We ran DFT (r2SCAN) on a two-dimensional structure of PbGe₃Se₄ (remark: doubtful: it includes the strain energy of another functional's geometry) and found that its mixing energy relative to isostructural GeSe and PbSe sheets is 13.91 meV/atom.
When a sheet of Pb3GeSe4 is calculated with DFT (r2SCAN) (remark: doubtful: it includes the strain energy of another functional's geometry), the mixing energy relative to isostructural GeSe and PbSe sheets is 16.71 meV/atom.